Task: estimate the r²SCAN+rVV10 result for a single adatom of Co on Mo(110) with one quarter of its top-layer sites taken by Bi (remark: a lower site may have been missed; the adatom is metastable, as it's lower once it enters or rearranges the surface; functionals disagree on its spin; the added element's arrangement is assumed).
Answer: d(ad–Mo), shortest, most stable site 2.50 Å, zad − z_top(clean) at the lowest-energy site 0.86 Å, net Bader charge at the lowest-energy adsorption site -0.19 e and adatom local spin magnetic moment, magnitude, by Hirshfeld analysis at the energetically most favorable site 1.93 Bohr magnetons